Computed values

Q: What does HSE06 give for a monoclinic CoFeLa$_{2}$CGe$_{2}$(010) slab (space group Cm) (10.1 Å slab) (remark: doubtful: it includes the strain energy of another functional's geometry)?
A: The surface energy is 1.68 J/m2.

Q: What does r2SCAN+D3(BJ)-ATM give for a CrB-type ZrSi(100) slab (7.5 Å slab)?
A: The surface energy is 2.63 J/m2.

Q: What does PET-OMat-S+D3(BJ) (machine-learned potential) give for a tetragonal Li$_{4}$SSe(101) slab (space group P4/mmm) (13.4 Å slab)?
A: The surface energy is 0.59 J/m2.

Q: What does LDA give for a tetragonal Al$_{3}$Co$_{2}$(101) slab (space group I4/mmm) (8.6 Å slab) (remark: doubtful: it includes the strain energy of another functional's geometry)?
A: The surface energy is 2.73 J/m2.

Task: estimate the LDA result for an orthorhombic AgCaSb(010) slab (space group Pnma) (9.1 Å slab) (remark: doubtful: it includes the strain energy of another functional's geometry).
Answer: surface energy 0.93 J/m2

Q: What does HSE06 give for the (100) surface of AgZn2AlSe4 (space group I-42m) (5.8 Å film)?
A: The surface energy is 0.55 J/m2.

Q: What does PBEsol give for a hexagonal NiZrGe(11$\bar{2}$0) slab (space group P6$_{3}$mc) (6.1 Å slab)?
A: The surface energy is 2.35 J/m2.

Q: What does r2SCAN+SOC give for a tetragonal Mo$_{4}$WSi$_{3}$(101) slab (space group I4/mcm) (10.9 Å slab) (remark: doubtful: it includes the strain energy of another functional's geometry)?
A: The surface energy is 2.42 J/m2.

Task: estimate the PBEsol result for a tetragonal Ni$_{2}$Co$_{3}$Si$_{5}$(110) slab (space group P4/mmm) (3.9 Å slab).
Answer: surface energy 1.17 J/m2

Task: estimate the PBEsol result for an orthorhombic SnCu$_{2}$S$_{3}$(010) slab (space group Fdd2) (11.4 Å slab).
Answer: surface energy 0.49 J/m2

Task: estimate the r2SCAN result for a hexagonal AlInPt$_{2}$Mg$_{4}$(11$\bar{2}$0) slab (space group P$\bar{6}$m2) (11.2 Å slab).
Answer: surface energy 1.13 J/m2

Q: What does HSE06 give for an orthorhombic CoNbGe(010) slab (space group Pnma) (7.4 Å slab) (remark: doubtful: it includes the strain energy of another functional's geometry)?
A: The surface energy is 2.79 J/m2.

Q: What does MACE-MPA-0 (machine-learned potential) give for a tetragonal CoHf$_{2}$Ge$_{2}$(100) slab (space group P4/mbm) (12.4 Å slab)?
A: The surface energy is 1.83 J/m2.

Task: estimate the HSE06 result for the (001) surface of WP4 (space group C2/c) (10.9 Å film) (remark: doubtful: it includes the strain energy of another functional's geometry).
Answer: surface energy 1.16 J/m2

Q: What does PBEsol give for the (001) surface of Pd4As (space group P-421c) (11.3 Å film)?
A: The surface energy is 1.70 J/m2.

Q: What does r2SCAN give for a cubic GaRh$_{2}$Mn(110) slab (space group Fm$\bar{3}$m) (6.3 Å slab)?
A: The surface energy is 1.94 J/m2.

Q: What does MACE-MPA-0 (machine-learned potential) give for a tetragonal NiPtW(100) slab (space group I4mm) (4.1 Å slab)?
A: The surface energy is 2.37 J/m2.

Task: estimate the PET-OMat-S (machine-learned potential) result for a wolframite-type WMgO$_{4}$(001) slab (space group P2/c) (9.9 Å slab).
Answer: surface energy 1.24 J/m2

Q: What does r2SCAN give for a tetragonal Al$_{5}$Ni$_{2}$CoRu$_{2}$(110) slab (space group P4mm) (4.2 Å slab)?
A: The surface energy is 2.29 J/m2.

Task: estimate the HSE12s result for the (110) surface of Ca2LaZn3 (space group P4/mmm) (10.2 Å film) (remark: doubtful: it includes the strain energy of another functional's geometry).
Answer: surface energy 0.69 J/m2

Q: What does PET-OMAD-S (machine-learned potential) give for a tetragonal AgPtY$_{2}$(110) slab (space group P4/mmm) (5.0 Å slab)?
A: The surface energy is 0.90 J/m2.

Q: What does HSE06 give for a monoclinic NbCa$_{2}$N$_{3}$(100) slab (space group C2/c) (9.2 Å slab)?
A: The surface energy is 1.28 J/m2.

Task: estimate the HISS result for a tetragonal GaZn$_{3}$Ca(100) slab (space group I4mm) (6.3 Å slab) (remark: doubtful: it includes the strain energy of another functional's geometry).
Answer: surface energy 1.01 J/m2

Q: What does r2SCAN give for the (311) surface of L12 Fe3Pt (space group Pm-3m) (4.4 Å film)?
A: The surface energy is 2.22 J/m2.

Q: What does r2SCAN give for a tetragonal YLiF$_{4}$(101) slab (9.3 Å slab) (remark: doubtful: the cell's symmetry or starting geometry may have kept it from a lower structure)?
A: The surface energy is 1.15 J/m2.

Task: estimate the PBEsol result for the (010) surface of Zr2CoGa (space group P21/m) (11.3 Å film).
Answer: surface energy 1.96 J/m2

Q: What does HISS give for a monoclinic HgAg$_{2}$GeS$_{3}$Te(010) slab (space group Cm) (12.0 Å slab) (remark: doubtful: it includes the strain energy of another functional's geometry)?
A: The surface energy is 0.26 J/m2.

Task: estimate the PBEsol result for the (001) surface of Rb2CrCl4 (space group I4/mmm) (7.9 Å film).
Answer: surface energy 0.09 J/m2

Q: What does HSE06 give for a hexagonal InAg$_{3}$(10$\bar{1}$0) slab (space group P6$_{3}$/mmc) (10.2 Å slab) (remark: doubtful: it includes the strain energy of another functional's geometry)?
A: The surface energy is 0.70 J/m2.

Q: What does optPBE-vdW give for the (11-20) surface of Mg4RhAu2Ag (space group R-3m) (4.5 Å film) (remark: doubtful: it includes the strain energy of another functional's geometry)?
A: The surface energy is 0.99 J/m2.

Task: estimate the PBEsol result for a tetragonal In$_{5}$Ag(110) slab (space group P4/mmm) (6.9 Å slab).
Answer: surface energy 0.51 J/m2

Task: estimate the r2SCAN result for a corundum-type In$_{2}$S$_{3}$(10$\bar{1}$0) slab (5.7 Å slab).
Answer: surface energy 0.37 J/m2